zirconium mononitride (ZrN) in Fm-3m, silicon atoms randomly occupying zirconium lattice sites, 12.0 per 100 lattice sites, or 24% of the Zr sites / DFT-PBEsol (remark: the lattice partly rebuilt itself on relaxing) / density of states at the Fermi level 0.30 states/(eV atom)
reaction AlH2(Cp)* → AlH2* + (Cp)* on Al/Rh-terminated RhAl(110) / rev-vdW-DF2 (remark: this method puts whole depositions too far uphill) / reaction energy with each species adsorbed separately 0.14 eV
amorphous Ta2O5 film surface with an areal OH density of 4.7/nm², H2O adsorbed on a full inhibitor layer of bis(dimethylamino)dimethylsilane (bound by SiMe2(NMe2)2 + H* → SiC4H12N* + C2H7N; 3.1 per nm²), 1.27 nm² cell / r2SCAN+rVV10 (remark: one patch of a glass that a learned potential made; the slab has a lower form) / nearest-neighbor distance from the molecule's O to surface Ta 2.35 angstrom / nearest-neighbor distance from the molecule's H to surface O 2.23 angstrom / q_Bader of the adsorbed molecule 0.04 e
Re at the Σ7 (321)[-111] symmetric tilt grain boundary in bcc Mo, substituting for Mo 1.8 Å from the boundary plane, one solute atom per 0.93 nm² / DFT-r2SCAN (remark: this method missed its lab check) / segregation energy ΔE_seg from a bulk Mo substitutional site (negative if bound) -0.26 eV
amorphous InGaZnO4, O atom (bonded to 2 In, 1 Ga and 1 Zn; 3.35 Å from the defect) at an O vacancy holding one H (charge +1; as H on metal; the missing O was bonded to 3 In and 1 Ga; nearest metals In at 2.2 Å, Ga at 2.3 Å, In at 2.3 Å, In at 2.7 Å and Ga at 3.6 Å) / LAK on r2SCAN geometries (remark: such values missed their lab check; a learned potential made the glass) / nuclear quadrupole coupling constant C_Q of ¹⁷O -2.06 MHz
rutile-structured TiO2 with 2 aluminum substituted for titanium and 1 missing oxygen atom per 16 formula units, lowest arrangement found, (101) film at 0% biaxial strain, space group Fmm2, the ideal rutile cell's axes / r2SCAN+rVV10 (remark: not checked against measurements; functionals give different space groups; for one orientation of the dopants; the cell is polar, so this may be a frozen ferroelectric's response; undoped rutile TiO2 comes out much too soft; includes local shifts around the defects) / ionic polarisation using formal charges 7.6 μC cm⁻²
low quartz (silicon dioxide), sulfur on the oxygen site (S_{O}), net spin 1 μB at charge +1 and 0 μB at charge 0 / DD-r2SCAN (remark: such values missed their lab check) / E(q = +1, R_eq of q = 0) − E(q = +1, R_eq of q = +1) 1.14 eV / dimensionless Huang–Rhys coupling constant S for the defect relaxing in charge state +1 from its charge 0 geometry 21 / effective harmonic phonon energy of the q = +1 potential energy curve in the +1/0 configuration coordinate diagram 45 meV / E(q = 0, R_eq of q = +1) − E(q = 0, R_eq of q = 0) 1.19 eV / dimensionless Huang–Rhys coupling constant S for the defect relaxing in charge state 0 from its charge +1 geometry 20 / effective harmonic phonon energy of the q = 0 potential energy curve in the +1/0 configuration coordinate diagram 50 meV
layer of atomic O on the Al-terminated Al3Ti(110) surface, 5.7 O atoms/nm² / BEEF-vdW on rescaled rev-vdW-DF2 geometries (remark: the same calculation in rev-vdW-DF2 missed its lab check on pure metals; metastable, as a structure with another adatom moved lies lower) / mean adsorption energy per O atom (O taken from gaseous H2O minus H2, negative if exothermic) -1.75 eV
the aqueous cleavage of the Si-Ge bond of Si(GeH3)(OH)2-GeH3 (a cluster model of SiGe) by two HF, 3 further explicit waters, etchant at 1 mol/L, its parts already together, associative path / B3LYP-D4/C-PCM (remark: this method missed its lab check; ωB97M-V's barriers for Ge and SiGe are far above those from measured etch rates) / Gibbs free energy increase at 25 °C between the two points that define the ωB97M-V barrier 76.1 kJ/mol
a free-standing (101) film of 12 cation layers cut from polar orthorhombic (Pca21) Hf0.5Zr0.5O2, polar axis c, Hf and Zr in alternate planes, with 1 × (OH⁻ added on the positive face and H⁺ added on the negative face) per 37 Å² cell / r2SCAN+rVV10 (remark: not checked against measurements; sensitive to the arrangement of H; the k-mesh can miss a band edge) / electron affinity χ of the positively poled surface, referenced to the bulk conduction band minimum 1.84 eV / χ (bulk CBM, P⁻ surface) 1.41 eV
reaction SnH3(NH2)(g) + e⁻ → SnH2(NH2)(g) + H⁻(g) / ωB97M-V//ωB97X-D3(BJ) (remark: not checked against measurements) / thermochemical reaction threshold ΔE(0 K) 2.32 eV
Ti-site Si in amorphous Ti42Si8N50, mean over sites / PBEsol on r2SCAN geometries (remark: not checked against measurements; a learned potential made the glass) / substitution energy relative to bulk Si and bulk Ti 1.90 eV